Task: estimate the ωB97M-V/SMD//B3LYP-D4 result for aqueous-phase Ga–N bond scission in the GaN cluster model Ga(OH)₂(H₂O)-NHGa(OH)₂(H₂O) by CH3COOH (3 further explicit waters, etchant at 1 mol/L, a path on which the metal first binds the new group) (remark: this method missed its lab check; the metal has fewer neighbors than in many solids, so may react far more easily than its film; the metal may hold too few waters; ωB97M-V's barriers on metals are below measured ones; forms with a further bridge, which can be much lower, were left out).
Answer: Gibbs energy barrier at 25 °C (largest rise from the reactants or any minimum reached first) 48.1 kJ/mol and log10 of the Eyring rate per bond in s⁻¹ (25 °C, 1 mol/L of etchant) 4.4

Q: What does ωB97M-V/C-PCM//B3LYP-D4 give for the ring-opening reaction between aqueous HF₂⁻ and the strained-SiO₂ model compound Si(OH)₂O(SiH₂O) via Si–O scission at Si(OH)₂-O (3 further explicit waters, etchant at 1 mol/L, associative path) (remark: this method missed its lab check)?
A: The Gibbs energy barrier at 25 °C (largest rise from the reactants or any minimum reached first) is 21.1 kJ/mol and the log10 of the Eyring rate per bond in s⁻¹ (25 °C, 1 mol/L of etchant) is 9.1.

Task: estimate the DLPNO-CCSD(T)/CBS//B3LYP-D4 plus ωB97M-V/SMD solvation result for the aqueous cleavage of the Ge-H bond of GeH(SiH3)2-H (a cluster model of SiGe) by F⁻ (3 further explicit waters, etchant at 1 mol/L, direct path with no adduct) (remark: this method missed its lab check; ωB97M-V's barriers for Ge and SiGe are far above those from measured etch rates).
Answer: Gibbs energy barrier at 25 °C (largest rise from the reactants or any minimum reached first) 201.1 kJ/mol and log10 of the Eyring rate per bond in s⁻¹ (25 °C, 1 mol/L of etchant) -22.4

Q: What does LC-ωPBE-D3(BJ)/SMD//B3LYP-D4 give for the Ge-H cleavage reaction between the OH⁻ anion and SiGe in aqueous media (cluster model: Ge(SiH₃)₂(OH)-H) (3 further explicit waters, etchant at 1 mol/L, associative path) (remark: this method missed its lab check; rough, as its top isn't a saddle; ωB97M-V's barriers for Ge and SiGe are far above those from measured etch rates)?
A: The Gibbs energy barrier at 25 °C (largest rise from the reactants or any minimum reached first) is 107.3 kJ/mol and the log10 of the Eyring rate per bond in s⁻¹ (25 °C, 1 mol/L of etchant) is -6.0.

Task: estimate the r2SCAN-D4/SMD//B3LYP-D4 result for hydrolytic cleavage of the silicon–oxygen bond of the SiO₂ model compound Si(OH)₂F-OSiH₃ facilitated by aqueous H₃PO₄ (3 further explicit waters, etchant at 1 mol/L, associative path) (remark: this method missed its lab check).
Answer: Gibbs energy barrier at 25 °C (largest rise from the reactants or any minimum reached first) 47.9 kJ/mol and log10 of the Eyring rate per bond in s⁻¹ (25 °C, 1 mol/L of etchant) 4.4

Q: What does PBE0-D3(BJ)/SMD//B3LYP-D4 give for aqueous-phase Si–N bond breaking by HF in silicon nitride modeled by the Si(NHSiH₃)(NH₂)₂-NHSiH₃ cluster (3 further explicit waters, etchant at 1 mol/L, associative path) (remark: this method missed its lab check; probably overstates the barrier, as another protonated group would leave first; ωB97M-V's Si-N barriers are far below those from measured etch rates)?
A: The Gibbs energy barrier at 25 °C (largest rise from the reactants or any minimum reached first) is 59.4 kJ/mol and the log10 of the Eyring rate per bond in s⁻¹ (25 °C, 1 mol/L of etchant) is 2.4.

Task: estimate the r2SCAN-D4/SMD//B3LYP-D4 result for hydrolysis of the Si–N bond in the silicon nitride cluster model Si(NH₂)₂F-NHSiH₃ by water in aqueous solution (2 further explicit waters, in pure water, associative path) (remark: this method missed its lab check; ωB97M-V's Si-N barriers are far below those from measured etch rates).
Answer: Gibbs energy barrier at 25 °C (largest rise from the reactants or any minimum reached first) 55.0 kJ/mol and log10 of the Eyring rate per bond in s⁻¹ (25 °C, in pure water) 3.2

Q: What does PBE0-D3(BJ)/SMD//B3LYP-D4 give for the aqueous cleavage of the Ge-N bond of Ge(OH)3-NHGe(OH)3 (a cluster model of the oxidised surface of a nitride of Ge) by HF (3 further explicit waters, etchant at 1 mol/L, associative path) (remark: this method missed its lab check)?
A: The Gibbs energy barrier at 25 °C (largest rise from the reactants or any minimum reached first) is 24.6 kJ/mol and the log10 of the Eyring rate per bond in s⁻¹ (25 °C, 1 mol/L of etchant) is 8.5.

Q: What does r2SCAN-D4/SMD//B3LYP-D4 give for Si–N bond cleavage by aqueous H₂PO₄⁻ in the silicon nitride cluster model Si(NH₂)₃-NHSiH₃ (3 further explicit waters, etchant at 1 mol/L, associative path) (remark: this method missed its lab check; probably overstates the barrier, as another protonated group would leave first; ωB97M-V's Si-N barriers are far below those from measured etch rates)?
A: The Gibbs energy barrier at 25 °C (largest rise from the reactants or any minimum reached first, even off the path) is 46.8 kJ/mol and the log10 of the Eyring rate per bond in s⁻¹ (25 °C, 1 mol/L of etchant) is 4.6.

Q: What does r2SCAN-D4/SMD//B3LYP-D4 give for the reaction in which H₂PO₄⁻ cleaves the B–O bond of the borosilicate glass model fragment B(OH)₂-OSi(OH)₃ in an aqueous medium (3 further explicit waters, etchant at 1 mol/L, an alternative to the lowest path found, associative path) (remark: this method missed its lab check)?
A: The Gibbs energy barrier at 25 °C (largest rise from the reactants or any minimum reached first) is 45.9 kJ/mol.

Task: estimate the r2SCAN-D4/SMD//B3LYP-D4 result for the hydrolysis in aqueous acid (H₃O⁺) of the phosphorus–oxygen bond of PO(OH)₂-OPO(OH)₂ (a cluster representing phosphorus-doped silica glass) (3 further explicit waters, etchant at 1 mol/L, associative path) (remark: this method missed its lab check; probably too high, as the hydronium must stay beside the bond).
Answer: Gibbs energy barrier at 25 °C (largest rise from the reactants or any minimum reached first) 86.8 kJ/mol and log10 of the Eyring rate per bond in s⁻¹ (25 °C, 1 mol/L of etchant) -2.4

Task: estimate the ωB97M-V/C-PCM//B3LYP-D4 result for HF-mediated Si–N bond breaking with H₃O⁺ participation in the Si(NH₂)₂F-NH₂ cluster model of SiN_x in aqueous media (3 further explicit waters, etchant at 1 mol/L, its parts already together, associative path) (remark: this method missed its lab check; a lower path may exist; ωB97M-V's Si-N barriers are far below those from measured etch rates).
Answer: Gibbs energy barrier at 25 °C (largest rise from the reactants or any minimum reached first) 53.1 kJ/mol and log10 of the Eyring rate per bond in s⁻¹ (25 °C, 1 mol/L of preassociated etchant) 3.5